Computed values

PBE gives C1 Ge3 Si4 (space group P4̄3m) a near-Fermi-level density of states (DOS, window half-width ≈ 0.4 eV) of 0.093 states/eV per atom.
LDA predicts that P substituting for C (P_{C}) in Nb₂GaC MAX phase (space group P6₃/mmc) (substitution level 1/8) has a near-Fermi-level density of states (DOS, window half-width ≈ 0.4 eV) of 0.467 states/eV per atom.